Simulation summary

We ran r²SCAN on tetragonal Ta9ZnPd26 in I4/mmm, no. 139 and found that its density of states within about 0.4 eV of the Fermi energy is 0.379 states/eV per atom. We ran r²SCAN on Pd on the Ag site in tetragonal Cr2AgSe4 in I4_1/amd, no. 141 (1 of 4 replaced) and found that its density of states within about 0.4 eV of the Fermi energy is 0.368 states/eV per atom, its spin polarisation of the electronic states near the Fermi level is 31.52 %, its cell spin magnetic moment is 21.07 Bohr magnetons and its maximum atom-resolved spin moment is 3.117 Bohr magnetons. We ran optPBE-vdW on P substituting for S (next to 1 Cu and 3 Ti) in Cu2CoTi3S8 in R-3m (1 in 16) and found that its density of states within about 0.4 eV of the Fermi energy is 0.453 states/eV per atom, its spin polarisation of the electronic states near the Fermi level is 5.65 %, its cell spin magnetic moment is 0.440 Bohr magnetons and its maximum atom-resolved spin moment is 0.175 Bohr magnetons. When Co on the Ir site in cubic CaIrP in P2_13, no. 198 (1 of 8 replaced) is calculated with AM05, the density of states within about 0.4 eV of the Fermi energy is 0.278 states/eV per atom. We ran GGA-PBEsol on Ba3Sr3Mg3ZnHg2N3 in Pmmm and found that its density of states within about 0.4 eV of the Fermi energy is 0.619 states/eV per atom, its highest Gamma-point phonon wavenumber of the calculated cell is 566.2 1/cm and its mixing energy relative to BaSrMgZnN and BaSrMgHgN in the Pmmm structure is 1.398 meV/atom. We ran GGA-PBEsol on monoclinic Ta3WN4 in C2, no. 5 and found that its density of states within about 0.4 eV of the Fermi energy is 0.336 states/eV per atom, its highest Gamma-point phonon wavenumber of the calculated cell is 594.0 1/cm and its mixing energy relative to WN and TaN in the I41md structure is 6.241 meV/atom. We ran vdW-DF-C09 on Pd on the Rh site (next to 1 Au and 6 La) in rhombohedral La6Rh2CoAu in R3, no. 146 (1 of 8 replaced) and found that its density of states within about 0.4 eV of the Fermi energy is 0.883 states/eV per atom. We ran rev-vdW-DF2 on Se on the S site (site 2 of 3) in monoclinic NbW2S3Te3 in Cm, no. 8 (1 of 9 replaced) and found that its density of states within about 0.4 eV of the Fermi energy is 0.364 states/eV per atom. When Cr on the vanadium site in triclinic Hf2VTe6 in P-1, no. 2 (1 of 4 replaced) is calculated with rVV10, the density of states within about 0.4 eV of the Fermi energy is 0.455 states/eV per atom, the spin polarisation of the electronic states near the Fermi level is 45.20 %, the cell spin magnetic moment is 7.445 Bohr magnetons and the maximum atom-resolved spin moment is 2.922 Bohr magnetons. When Cu on the Pt site (8-fold site) in hexagonal LaPt4Ga6 in P-6m2, no. 187 (1 of 12 replaced) is calculated with r²SCAN, the density of states within about 0.4 eV of the Fermi energy is 0.340 states/eV per atom. We ran HSE on monoclinic Sn3Ge4Si5 in Pm, no. 6 and found that its density of states within about 0.4 eV of the Fermi energy is 0.018 states/eV per atom. We ran r²SCAN on In6N2AsPSb2 in Cm and found that its density of states within about 0.4 eV of the Fermi energy is 0.158 states/eV per atom, its highest Gamma-point phonon wavenumber of the calculated cell is 497.3 1/cm and its mixing energy relative to In3NAsSb and In3NPSb in the P3m1 structure is 0.372 meV/atom. We ran HISS on a neutral Mg vacancy (site 2 of 3) in Mg5Pt3 in P-1 (32-atom cell) and found that its density of states within about 0.4 eV of the Fermi energy is 0.278 states/eV per atom. We ran GGA-PBEsol on Sb on the Ir site (site 3 of 4) in 9M-barium iridium trioxide (1 of 6 replaced) and found that its density of states within about 0.4 eV of the Fermi energy is 0.346 states/eV per atom, its spin polarisation of the electronic states near the Fermi level is -7.02 %, its cell spin magnetic moment is 1.524 Bohr magnetons and its maximum atom-resolved spin moment is 0.418 Bohr magnetons. When orthorhombic Mg5Si3 in Fmmm, no. 69 is calculated with r²SCAN, the density of states within about 0.4 eV of the Fermi energy is 0.296 states/eV per atom. When Ge substituting for Al in Y2CoAl in P4/mmm (1 in 8) is calculated with HSE, the density of states within about 0.4 eV of the Fermi energy is 0.383 states/eV per atom, the spin polarisation of the electronic states near the Fermi level is 18.73 %, the cell spin magnetic moment is 8.153 Bohr magnetons and the maximum atom-resolved spin moment is 1.804 Bohr magnetons. We ran r²SCAN on Bi on the S site (site 2 of 3) in orthorhombic MoVS3Se in Pmm2, no. 25 (1 of 12 replaced) and found that its density of states within about 0.4 eV of the Fermi energy is 0.500 states/eV per atom. We ran GGA-PBEsol on Cd substituting for Al in Al in I4/mmm (1 in 36) and found that its density of states within about 0.4 eV of the Fermi energy is 0.418 states/eV per atom. When orthorhombic Ag6Cu5Al in Amm2, no. 38 is calculated with r2SCAN+D4, the density of states within about 0.4 eV of the Fermi energy is 0.299 states/eV per atom. We ran BEEF-vdW on tetragonal La2RuIrP2O2 in P-4m2, no. 115 and found that its density of states within about 0.4 eV of the Fermi energy is 0.181 states/eV per atom. When triclinic HfZr5N5 in P-1, no. 2 is calculated with GGA-PBEsol, the density of states within about 0.4 eV of the Fermi energy is 0.375 states/eV per atom. When a neutral Ru antisite on the Pt site in orthorhombic Ru2CoPtAl4 in Cmmm, no. 65 (32-atom supercell) is calculated with GGA-PBEsol, the density of states within about 0.4 eV of the Fermi energy is 0.515 states/eV per atom, the cell spin magnetic moment is 0.000 Bohr magnetons and the maximum atom-resolved spin moment is 0.000 Bohr magnetons. We ran revTPSS on Sn on the W site in hexagonal WRh3 in P6_3/mmc, no. 194 (16.7% Sn doping) and found that its density of states within about 0.4 eV of the Fermi energy is 0.700 states/eV per atom. When Zr on the Sc site in tetragonal Sc2MoGa5 in I4mm, no. 107 (1 of 8 replaced) is calculated with N12, the density of states within about 0.4 eV of the Fermi energy is 0.450 states/eV per atom.